Calculated properties

We ran r²SCAN on an O atom (bonded to 3 In and 1 Zn; 3.88 Å from the defect) at an O vacancy (charge +2; the missing O was bonded to 2 In and 1 Zn; nearest metals In at 2.1 Å, Zn at 2.4 Å, In at 3.0 Å, Zn at 3.0 Å and In at 3.2 Å) in non-crystalline In-Zn oxide of metal composition In:Zn = 2:1 (remark: not checked against measurements; a learned potential made the glass; includes a lasting rearrangement of the glass; without the cell's charged background, about 0.2 eV higher per unit of positive charge; with the core hole its sign may differ) and found that its initial-state O 1s binding energy relative to the average for oxygen in the defect-free film is 0.18 eV and its initial-state O 1s core-level shift (CLS) from the same atom's binding energy in the pristine structure is 0.01 eV. We ran r²SCAN on an O atom (bonded to 3 Ga; 2.65 Å from the defect) at an O vacancy (charge +2; the missing O was bonded to 3 Ga; nearest metals Ga at 1.8 Å, Ga at 2.1 Å, Ga at 2.4 Å, Ga at 2.8 Å and Ga at 3.3 Å) in Ga$_2$O$_3$ (amorphous) (remark: not checked against measurements; a learned potential made the glass; the structure isn't a minimum in HSE06; includes a lasting rearrangement of the glass; without the cell's charged background, about 0.2 eV higher per unit of positive charge; with the core hole its sign may differ) and found that its initial-state O 1s binding energy relative to the average for oxygen in the defect-free film is 0.03 eV and its initial-state O 1s core-level shift (CLS) from the same atom's binding energy in the pristine structure is 0.41 eV. We ran r²SCAN on an O atom (neighbours Ga at 1.84 Å (which has 4 O), Ga at 1.84 Å (4 O), Ga at 1.87 Å (4 O); 3.92 Å from the defect) at an O vacancy holding one H (charge +1; as H on metal; the missing O was bonded to 2 Ga and 1 Zn; nearest metals Ga at 1.8 Å, Zn at 2.1 Å, Ga at 2.7 Å, Ga at 3.6 Å and Ga at 3.6 Å) in non-crystalline Ga-Zn oxide of metal composition Ga:Zn = 2:1 (remark: not checked against measurements; a learned potential made the glass; without the cell's charged background, about 0.2 eV higher per unit of positive charge; with the core hole its sign may differ) and found that its initial-state O 1s binding energy relative to the average for oxygen in the defect-free film is 0.55 eV and its initial-state O 1s core-level shift (CLS) from the same atom's binding energy in the pristine structure is 1.32 eV. We ran r²SCAN on an O atom (bonded to 3 Ga; 3.70 Å from the defect) (the lower in shift of 2 such) at an O vacancy holding one H (charge -1; as H on metal; the missing O was bonded to 4 Ga; nearest metals Ga at 1.4 Å, Ga at 1.8 Å, Ga at 2.3 Å, Ga at 2.5 Å and Ga at 3.3 Å) in non-crystalline In-Ga oxide of metal composition In:Ga = 1:5 (remark: not checked against measurements; a learned potential made the glass; it may ionize in a larger cell; metals trap two of the electrons, and in HSE06 such forms are almost never as stable as charge +1; without the cell's charged background, about 0.2 eV higher per unit of positive charge; with the core hole its sign may differ) and found that its initial-state O 1s binding energy relative to the average for oxygen in the defect-free film is -1.03 eV and its initial-state O 1s core-level shift (CLS) from the same atom's binding energy in the pristine structure is -0.06 eV. When an O atom (bonded to 2 Ga and 1 Zn; 3.19 Å from the defect) at an O vacancy (charge 0; the missing O was bonded to 3 Ga; nearest metals Ga at 1.4 Å, Ga at 1.7 Å, Ga at 2.4 Å, Ga at 3.5 Å and In at 3.6 Å) in amorphous In-Ga-Zn oxide (In:Ga:Zn = 1:4:1) is calculated with r²SCAN (remark: not checked against measurements; a learned potential made the glass; with the core hole its sign may differ), the initial-state O 1s binding energy relative to the average for oxygen in the defect-free film is -0.65 eV and the initial-state O 1s core-level shift (CLS) from the same atom's binding energy in the pristine structure is -0.14 eV. We ran r²SCAN on an O atom (bonded to 3 In and 1 Ga; 3.88 Å from the defect) at interstitial H (charge +1; as a hydroxyl; nearest metals Zn at 2.3 Å, In at 2.4 Å, In at 2.6 Å, In at 2.7 Å and In at 3.5 Å) in amorphous In-Ga-Zn oxide (In:Ga:Zn = 3:2:1) (remark: not checked against measurements; a learned potential made the glass; without the cell's charged background, about 0.2 eV higher per unit of positive charge; with the core hole its sign may differ) and found that its initial-state O 1s binding energy relative to the average for oxygen in the defect-free film is 0.08 eV and its initial-state O 1s core-level shift (CLS) from the same atom's binding energy in the pristine structure is 0.03 eV. When an O atom (bonded to 1 Ga and 2 Zn; 2.91 Å from the defect) at an O vacancy holding one H (charge +1; as H on metal; the missing O was bonded to 1 Ga and 3 Zn; nearest metals Ga at 1.9 Å, Zn at 2.1 Å, Zn at 2.7 Å, Ga at 2.8 Å and Zn at 3.1 Å) in non-crystalline Ga-Zn oxide of metal composition Ga:Zn = 1:1 is calculated with r²SCAN (remark: not checked against measurements; a learned potential made the glass; without the cell's charged background, about 0.2 eV higher per unit of positive charge; with the core hole its sign may differ), the initial-state O 1s binding energy relative to the average for oxygen in the defect-free film is -0.55 eV and the initial-state O 1s core-level shift (CLS) from the same atom's binding energy in the pristine structure is 0.12 eV. We ran r²SCAN on an O atom (bonded to 2 In and 2 Zn; 2.46 Å from the defect) at interstitial H (charge -1; as H on metal; nearest metals Zn at 1.7 Å, Ga at 2.0 Å, In at 2.2 Å, In at 2.3 Å and Zn at 2.9 Å) in amorphous In-Ga-Zn oxide (In:Ga:Zn = 2:3:1) (remark: not checked against measurements; a learned potential made the glass; usually not the lowest form at this charge; without the cell's charged background, about 0.2 eV higher per unit of positive charge; with the core hole its sign may differ) and found that its initial-state O 1s binding energy relative to the average for oxygen in the defect-free film is -0.41 eV and its initial-state O 1s core-level shift (CLS) from the same atom's binding energy in the pristine structure is -0.34 eV. When an O atom (bonded to 2 In and 2 Zn; 3.28 Å from the defect) at an O vacancy holding two H (charge 0; as two H on metals; the missing O was bonded to 4 Zn; nearest metals Zn at 1.7 Å, Zn at 2.0 Å, Zn at 2.5 Å, Zn at 3.1 Å and Zn at 3.4 Å) in non-crystalline In-Zn oxide of metal composition In:Zn = 1:3 is calculated with r²SCAN (remark: not checked against measurements; a learned potential made the glass; includes a lasting rearrangement of the glass; with the core hole its sign may differ), the initial-state O 1s binding energy relative to the average for oxygen in the defect-free film is -0.14 eV and the initial-state O 1s core-level shift (CLS) from the same atom's binding energy in the pristine structure is -0.16 eV. When an O atom (bonded to 4 Zn; 2.67 Å from the defect) at an O vacancy (charge +2; the missing O was bonded to 1 Ga and 3 Zn; nearest metals Zn at 2.1 Å, Zn at 2.3 Å, Zn at 2.5 Å, Ga at 3.1 Å and Zn at 3.3 Å) in non-crystalline Ga-Zn oxide of metal composition Ga:Zn = 1:2 is calculated with r²SCAN (remark: not checked against measurements; a learned potential made the glass; includes a lasting rearrangement of the glass; without the cell's charged background, about 0.2 eV higher per unit of positive charge; with the core hole its sign may differ), the initial-state O 1s binding energy relative to the average for oxygen in the defect-free film is -0.01 eV and the initial-state O 1s core-level shift (CLS) from the same atom's binding energy in the pristine structure is 0.33 eV. We ran r²SCAN on an O atom (bonded to 3 Ga and 1 Zn; 3.66 Å from the defect) at an O vacancy with one H 2.4 Å away (charge -1; as H on metal; the missing O was bonded to 3 Ga; the metals nearest to the vacant site are Ga at 1.5 Å, Ga at 1.7 Å, Ga at 2.1 Å, Ga at 3.1 Å and Zn at 3.4 Å) in amorphous Ga-Zn oxide (Ga:Zn = 5:1) (remark: not checked against measurements; a learned potential made the glass; metals trap two of the electrons; without the cell's charged background, about 0.2 eV higher per unit of positive charge; with the core hole its sign may differ) and found that its initial-state O 1s binding energy relative to the average for oxygen in the defect-free film is 0.48 eV and its initial-state O 1s core-level shift (CLS) from the same atom's binding energy in the pristine structure is 0.05 eV. We ran r²SCAN on an O atom (bonded to 3 In and 1 Ga; 3.68 Å from the defect) at an O vacancy holding two H (charge +2; as one H on metal and a hydroxyl; the missing O was bonded to 3 Ga; nearest metals Ga at 1.8 Å, Ga at 2.3 Å, Ga at 2.7 Å, Ga at 3.0 Å and Ga at 3.0 Å) in amorphous In-Ga oxide (In:Ga = 1:2) (remark: not checked against measurements; a learned potential made the glass; without the cell's charged background, about 0.2 eV higher per unit of positive charge; with the core hole its sign may differ) and found that its initial-state O 1s binding energy relative to the average for oxygen in the defect-free film is 0.11 eV and its initial-state O 1s core-level shift (CLS) from the same atom's binding energy in the pristine structure is 0.07 eV. We ran r²SCAN on an O atom (neighbours Ga at 1.84 Å (which has 4 O), Zn at 2.00 Å (4 O), In at 2.14 Å (6 O), In at 2.36 Å (6 O)) in amorphous In-Ga-Zn oxide (In:Ga:Zn = 2:1:3) (defect-free, quenched sample 5) (remark: not checked against measurements; a learned potential made the glass) and found that its initial-state O 1s binding energy relative to the average for oxygen in the defect-free film is 0.33 eV. We ran r²SCAN on an O atom (bonded to 2 In and 2 Zn; 3.59 Å from the defect) at an O vacancy with one H 4.6 Å away (charge +1; as H on metal; the missing O was bonded to 1 In and 3 Zn; the metals nearest to the vacant site are Zn at 1.9 Å, Zn at 2.3 Å, In at 2.6 Å, Zn at 2.9 Å and Ga at 3.2 Å) in a-InGaZnO$_4$ obtained at a quenching rate of 270 K ps⁻¹ (remark: not checked against measurements; a learned potential made the glass; includes a lasting rearrangement of the glass; without the cell's charged background, about 0.2 eV higher per unit of positive charge; with the core hole its sign may differ) and found that its initial-state O 1s binding energy relative to the average for oxygen in the defect-free film is -0.11 eV and its initial-state O 1s core-level shift (CLS) from the same atom's binding energy in the pristine structure is -0.12 eV. When an O atom (bonded to 4 In; 2.98 Å from the defect) at interstitial H (charge -1; as a hydroxyl; nearest metals In at 2.5 Å, Ga at 2.7 Å, In at 2.8 Å, In at 2.8 Å and In at 3.1 Å) in non-crystalline In-Ga oxide of metal composition In:Ga = 3:1 is calculated with r²SCAN (remark: not checked against measurements; a learned potential made the glass; metals trap two of the electrons, and in HSE06 such forms are almost never as stable as charge +1; without the cell's charged background, about 0.2 eV higher per unit of positive charge; with the core hole its sign may differ), the initial-state O 1s binding energy relative to the average for oxygen in the defect-free film is -0.38 eV and the initial-state O 1s core-level shift (CLS) from the same atom's binding energy in the pristine structure is -0.04 eV. When an O atom (bonded to 2 Ga and 1 Zn; 3.64 Å from the defect) at interstitial H (charge -1; as a hydroxyl; nearest metals Ga at 2.5 Å, In at 2.7 Å, In at 3.0 Å, Ga at 3.1 Å and Zn at 3.1 Å) in a-In–Ga–Zn–O with cation ratio In:Ga:Zn = 1:2:1 is calculated with r²SCAN (remark: not checked against measurements; a learned potential made the glass; it may ionize in a larger cell; metals trap two of the electrons, and in HSE06 such forms are almost never as stable as charge +1; without the cell's charged background, about 0.2 eV higher per unit of positive charge; with the core hole its sign may differ), the initial-state O 1s binding energy relative to the average for oxygen in the defect-free film is -0.27 eV and the initial-state O 1s core-level shift (CLS) from the same atom's binding energy in the pristine structure is 0.06 eV.